Simulation summary

Compound, Symmetry, Method, Result
C16H16O2, P2_1/c, r2SCAN+rVV10 shifted to the HSE06 gap, refractive index at long wavelengths 2.37; electronic permittivity 5.62; refractive index at 589 nm 2.27; birefringence at long wavelengths 1.493; birefringence at 589 nm 0.806; onset of direct absorption at 1 per μm 1.70 eV
Rb3YAs2S8, P21, r2SCAN+rVV10, mean Bader basin volume (Rb) 28.0 Å³; mean Bader basin volume (Y) 14.8 Å³; mean Bader basin volume (As) 13.8 Å³; mean Bader basin volume (S) 32.1 Å³